First-principles data

Within DFT (PBEsol), substitutional Mn on the Fe site (site 1 of 4) in ScTi3Fe8 [No. 160] (sublattice concentration 1/24) (remark: doubtful) is found to have a density of states N(E) averaged over approximately EF ± 0.4 eV of 1.075 states/eV per atom, a spin polarization near the Fermi level of -9.24 %, a total magnetic moment per cell of 29.69 μ_B and a largest local spin magnetic moment μ_spin of 1.634 μ_B.
Within BEEF-vdW, the (100) surface plane of CaMnRuSi2 [No. 119] (film thickness 6.0 Å) is found to have a work function φ of 4.2 eV.